DFT results

Crystal, Case, Functional, Remark, Quadrupole coupling C_Q of ¹¹⁵In [MHz], Field-gradient asymmetry η
low-density amorphous InGaZnO₄ (5.24 g/cm³), "In atom (neighbours O at 2.10, 2.12, 2.13, 2.13 and 2.20 Å; nearest metal Ga at 2.91 Å; 2.89 Å from the defect) at interstitial H (charge +1; as a hydroxyl; nearest metals In at 2.6 Å, In at 2.6 Å, In at 2.9 Å, Ga at 3.1 Å and In at 3.1 Å)", HSE06 on r²SCAN geometries, "such values missed their lab check, which had only other elements; a learned potential made the glass", 265, 0.85